Simulation summary

| crystal | system | functional | remark | result |
|---|---|---|---|---|
| Se segregated at the Σ5 (210)[001] symmetric tilt grain boundary in bcc Mo | Γ = 1/0.89 atoms/nm² | r2SCAN | only its sign was checked against measurements | Rice-Wang change in the work of separation per solute atom (negative if embrittling) (solute left where the cleavage finds it) -2.61 eV; change in the work of separation per area (solute left where the cleavage finds it) -0.47 J/m² |
| Co substituting for Mo at the coincidence interface of tetragonal MoSi2(110) with Si-terminated 3C-SiC(111) | solute coverage 1 atom per 0.71 nm², 4:9 coincidence cell, 0.1° rotation, SiC strained -2% and -2.3% | RPBE | the same calculation in r2SCAN missed its lab check; an idealized interface, with no sites tried inside the SiC; includes a transfer of charge that parted faces wouldn't have | Rice-Wang change in the work of separation per solute atom (negative if embrittling) (solute on the SiC fracture surface) 1.81 eV |
| C in the W Σ17 (530)[001] symmetric tilt GB (bcc) | Γ = 1/0.88 atoms/nm² | PBEsol | only its sign in r2SCAN was checked against measurements | Rice-Wang change in the work of separation per solute atom (negative if embrittling) (solute at its most stable site on either fracture surface) -0.57 eV |
| Zr substituting for Hf at the (110) twin boundary in monoclinic HfO2 | charge state 0, one solute atom per 1.15 nm² | PBEsol | not checked against measurements; the cut leaves faces that lie above the crystal's plain ones | Rice-Wang change in the work of separation per solute atom (negative if embrittling) (solute at its most stable site on either fracture surface) -0.13 eV |
| Cu (fcc) sigma-3 (112)[1-10] symmetric tilt grain boundary containing V | Γ = 1/0.63 atoms/nm² | RPBE | only its sign in r2SCAN was checked against measurements | Rice-Wang change in the work of separation per solute atom (negative if embrittling) (solute left where the cleavage finds it) 0.30 eV |
| Cl substituting for Co at the coincidence interface of B20 CoSi(001) with Ru(0001) | one solute atom per 0.96 nm², matched at 5:15 surface cells, rotated by 11.6°, Ru strained by 2.5% and -1.4% | r2SCAN | this method missed its lab check; an idealized interface, with no sites tried inside the Ru; r2SCAN probably overstates its magnetism; may not be fully relaxed; the host has moments that may be an artifact; the interface was relaxed in a higher electronic state; the conductor would break within itself first | Rice-Wang change in the work of separation per solute atom (negative if embrittling) (solute on the Ru fracture surface) -5.09 eV; change in the work of separation per area (solute on the Ru fracture surface) -0.85 J/m² |
| W substituting for Co at the Σ5 (310)[001] symmetric tilt grain boundary in fluorite CoSi2 | one solute atom per 0.89 nm² | r2SCAN | not checked against measurements; a lower, rearranged form isn't counted; the host has moments that may be an artifact; the fracture surfaces are metastable | Rice-Wang change in the work of separation per solute atom (negative if embrittling) (solute at its most stable site on either fracture surface) -0.36 eV; change in the work of separation per area (solute at its most stable site on either fracture surface) -0.06 J/m²; free-surface segregation energy from its most stable form, off the lattice sites beside an empty Co site, in bulk CoSi2 (negative if bound) (solute at its most stable site on either fracture surface) -2.54 eV |
| molybdenum substituting for tungsten at the (211) twin boundary in C11b WSi2 | Γ = 1/0.85 atoms/nm² | PBEsol | not checked against measurements | Rice-Wang change in the work of separation per solute atom (negative if embrittling) (solute at its most stable site on either fracture surface) -0.12 eV |
| Zn at the Rh(111)/3C-SiC(111) coincidence interface with Si-terminated SiC | solute coverage 1 atom per 0.75 nm², 4:3 coincidence cell, 30° rotation, SiC strained 0.7% and 0.7% | RPBE | the same calculation in r2SCAN missed its lab check; an idealized interface, with no sites tried inside the SiC; the conductor would break within itself first | Rice-Wang change in the work of separation per solute atom (negative if embrittling) (solute on the Rh fracture surface) -0.40 eV |
| carbon substituted for silicon at the coincidence interface between silicon-terminated NiSi2(111) and tantalum-terminated WC-structured TaN(0001) | solute coverage 1 atom per 0.88 nm², 7:12 coincidence cell, 10.9° rotation, TaN strained -1% and -1% | RPBE | the same calculation in r2SCAN missed its lab check; an idealized interface, with no sites tried inside the TaN; the conductor would break within itself first | Rice-Wang change in the work of separation per solute atom (negative if embrittling) (solute on the TaN fracture surface) -1.17 eV |
| Mo(110)/BCC Ta(110) coincidence interface doped with Mg | one impurity atom per 0.63 nm², near-coincidence match of 9:8 surface cells, in-plane rotation 19.5°, misfit accommodated by straining the tantalum 1.1% and 1.1% | r2SCAN | this method missed its lab check; an idealized interface, with no sites tried inside the Ta; an atom of the conductor has entered the other material | Rice-Wang change in the work of separation per solute atom (negative if embrittling) (solute on the Ta fracture surface) -1.32 eV; change in the work of separation per area (solute on the Ta fracture surface) -0.33 J/m² |
| Pt at the (10-11)[1-210] symmetric tilt grain boundary in hcp Ru | one solute atom per 0.66 nm² | r2SCAN | only its sign was checked against measurements | Rice-Wang change in the work of separation per solute atom (negative if embrittling) (solute at its most stable site on either fracture surface) -0.78 eV; change in the work of separation per area (solute at its most stable site on either fracture surface) -0.19 J/m² |
| Mo-site P substitution at the coincidence interface joining tetragonal MoSi2(110) to TiN(001) | solute coverage 1 atom per 1.06 nm², 6:12 coincidence cell, 1.7° rotation, TiN strained 2.7% and -3.8% | PBEsol | the same calculation in r2SCAN missed its lab check; an idealized interface, with no sites tried inside the TiN | Rice-Wang change in the work of separation per solute atom (negative if embrittling) (solute on the TiN fracture surface) -0.08 eV |
| Ru at the coincidence interface of Mo(110) with β-Si3N4(0001) | one solute atom per 1.05 nm², matched at 15:2 surface cells, rotated by 19.5°, Si3N4 strained by 3.6% and 1.5% | PBEsol | the same calculation in r2SCAN missed its lab check; an idealized interface, with no sites tried inside the Si3N4; the fracture surfaces are metastable; the parted face has a broken bond, near which the guest sits; includes a transfer of charge that parted faces wouldn't have | Rice-Wang change in the work of separation per solute atom (negative if embrittling) (solute on the Si3N4 fracture surface) 1.18 eV |
| Cu at the Ru(0001)/β-Si3N4(0001) coincidence interface | solute coverage 1 atom per 1.58 nm², 25:3 coincidence cell, 30° rotation, Si3N4 strained 2.6% and 2.6% | RPBE | the same calculation in r2SCAN missed its lab check; an idealized interface, with no sites tried inside the Si3N4; the fracture surfaces are metastable; includes a transfer of charge that parted faces wouldn't have | Rice-Wang change in the work of separation per solute atom (negative if embrittling) (solute on the Si3N4 fracture surface) 0.64 eV |
| Al-site Ge at the symmetric tilt grain boundary with (101) boundary plane and [010] tilt axis in θ-CuAl2 | Γ = 1/0.92 atoms/nm² | r2SCAN | not checked against measurements; a lower structure of the clean boundary exists | Rice-Wang change in the work of separation per solute atom (negative if embrittling) (solute at its most stable site on either fracture surface) -0.60 eV; change in the work of separation per area (solute at its most stable site on either fracture surface) -0.10 J/m²; free-surface segregation energy from a substitutional site in bulk CuAl2 (negative if bound) (solute at its most stable site on either fracture surface) -0.65 eV |
| Cu in place of Si at the CoSi(001) (B20) / TiN(111) (Ti-terminated) coincidence interface | solute coverage 1 atom per 1.15 nm², 6:15 coincidence cell, 0° rotation, TiN strained 1.5% and -2.4% | RPBE | the same calculation in r2SCAN missed its lab check; an idealized interface, with no sites tried inside the TiN; the interface was relaxed in a higher electronic state; the conductor would break within itself first | Rice-Wang change in the work of separation per solute atom (negative if embrittling) (solute on the CoSi fracture surface) 0.53 eV |
| Ge at the Rh(111)/TiN(111) coincidence interface with Ti-terminated TiN | solute coverage 1 atom per 1.00 nm², 16:13 coincidence cell, 13.9° rotation, TiN strained -0.4% and -0.4% | PBEsol | the same calculation in r2SCAN missed its lab check; an idealized interface, with no sites tried inside the TiN; the conductor would break within itself first | Rice-Wang change in the work of separation per solute atom (negative if embrittling) (solute on the TiN fracture surface) 0.10 eV |
| Mn substituting for Si at the coincidence interface of tetragonal MoSi2(110) with Ta-terminated WC-type TaN(0001) | solute coverage 1 atom per 0.71 nm², 4:9 coincidence cell, 0.1° rotation, TaN strained 2.8% and 2.5% | PBEsol | the same calculation in r2SCAN missed its lab check; an idealized interface, with no sites tried inside the TaN; the conductor would break within itself first | Rice-Wang change in the work of separation per solute atom (negative if embrittling) (solute on the TaN fracture surface) 1.52 eV |
| S at the coincidence interface of Cu(111) with two sheets of 2H-MoS2 | one solute atom per 1.04 nm², matched at 19:12 surface cells, rotated by 6.6°, MoS2 strained by -0.2% and -0.2% | RPBE+D4 | the same calculation in r2SCAN missed its lab check; an idealized interface, with no sites tried inside the MoS2 | Rice-Wang change in the work of separation per solute atom (negative if embrittling) (solute on the Cu fracture surface) -1.01 eV |
| Mo at the Σ3 (111)[1-10] symmetric tilt grain boundary in fcc Ir | one solute atom per 0.77 nm² | PBEsol | only its sign in r2SCAN was checked against measurements | Rice-Wang change in the work of separation per solute atom (negative if embrittling) (solute at its most stable site on either fracture surface) -0.22 eV |
| interstitial B at the coincidence interface of tetragonal MoSi2(110) with N-terminated wurtzite AlN(000-1) | solute coverage 1 atom per 0.71 nm², 4:9 coincidence cell, 0.1° rotation, AlN strained -2.8% and -3.1% | PBEsol | the same calculation in r2SCAN missed its lab check; an idealized interface, with no sites tried inside the AlN; the fracture surfaces are metastable; the conductor would break within itself first | Rice-Wang change in the work of separation per solute atom (negative if embrittling) (solute on the MoSi2 fracture surface) -0.58 eV |
| interstitial O at the (11-21) twin boundary in WC-type TaN | one solute atom per 0.66 nm² | PBEsol | not checked against measurements | Rice-Wang change in the work of separation per solute atom (negative if embrittling) (solute left where the cleavage finds it) -3.12 eV |
| Al-terminated θ-CuAl2(001)/Ta-terminated TaN(0001) (WC type) coincidence interface with Ru on the Cu site | solute coverage 1 atom per 1.08 nm², 3:15 coincidence cell, 15° rotation, TaN strained 0.1% and -3.7% | RPBE | the same calculation in r2SCAN missed its lab check; an idealized interface, with no sites tried inside the TaN; the conductor would break within itself first; the fracture surfaces are metastable | Rice-Wang change in the work of separation per solute atom (negative if embrittling) (solute on the CuAl2 fracture surface) -0.09 eV |
| Al substituting for Mo at the (103)[010] symmetric tilt grain boundary in C11b MoSi2 | one solute atom per 0.99 nm² | r2SCAN | not checked against measurements | Rice-Wang change in the work of separation per solute atom (negative if embrittling) (solute at its most stable site on either fracture surface) -2.70 eV; change in the work of separation per area (solute at its most stable site on either fracture surface) -0.44 J/m²; free-surface segregation energy from a substitutional site in bulk MoSi2 (negative if bound) (solute at its most stable site on either fracture surface) -3.22 eV |
| RhAl (CsCl prototype), Σ5 (310)[001] symmetric tilt GB, Nb on Rh site | Γ = 1/0.84 atoms/nm² | PBEsol | not checked against measurements | Rice-Wang change in the work of separation per solute atom (negative if embrittling) (solute at its most stable site on either fracture surface) 0.53 eV |
| As substituting for Si at the coincidence interface of Pnma NiSi(010) with Ta-terminated WC-type TaN(0001) | one solute atom per 1.42 nm², matched at 5:19 surface cells, rotated by 7.4°, TaN strained by 3.5% and -3% | RPBE | the same calculation in r2SCAN missed its lab check; an idealized interface, with no sites tried inside the TaN; the conductor would break within itself first | Rice-Wang change in the work of separation per solute atom (negative if embrittling) (solute on the TaN fracture surface) -2.50 eV |
| gallium at the coincidence-lattice interface between Ru(0001) and the O-terminated (0001) face of α-quartz SiO2 | solute coverage 1 atom per 0.82 nm², 13:4 coincidence cell, 13.9° rotation, SiO2 strained -0.9% and -0.9% | PBEsol | the same calculation in r2SCAN missed its lab check; an idealized interface, with no sites tried inside the SiO2; the fracture surfaces are metastable; the bare oxygen-rich face may have a lower form | Rice-Wang change in the work of separation per solute atom (negative if embrittling) (solute on the Ru fracture surface) -0.62 eV |
| Ti at the coherent Ir(111)/Ru(0001) interface | one impurity atom per 0.77 nm², near-coincidence match of 1:1 surface cells, in-plane rotation 0°, misfit accommodated by straining the ruthenium 0.5% and 0.5% | RPBE | the same calculation in r2SCAN missed its lab check; an idealized interface, with no sites tried inside the Ru; the conductor would break within itself first | Rice-Wang change in the work of separation per solute atom (negative if embrittling) (solute on the Ir fracture surface) -0.55 eV |
| Ru at the coincidence interface of Rh(111) with two sheets of graphene | 1 solute per 0.81 nm², 13:16 surface-cell coincidence, twist 13.9°, graphene strain -1.6% and -1.6% | rev-vdW-DF2 | the same calculation in r2SCAN missed its lab check; an idealized interface, with no sites tried inside the graphene | Rice-Wang change in the work of separation per solute atom (negative if embrittling) (solute on the graphene fracture surface) 5.51 eV |
| Al on the Si site at the (101) twin boundary in C54 TiSi2 | solute coverage of one atom per 0.80 nm², a < b < c setting | PBEsol | not checked against measurements | Rice-Wang change in the work of separation per solute atom (negative if embrittling) (solute at its most stable site on either fracture surface) -0.41 eV |
| Σ3 (111)[1-10] symmetric tilt CSL boundary in CsCl-type RuAl with Al substituted by Zn | Γ = 1/0.62 atoms/nm² | RPBE | not checked against measurements; the fracture surfaces are metastable | Rice-Wang change in the work of separation per solute atom (negative if embrittling) (solute at its most stable site on either fracture surface) -0.38 eV |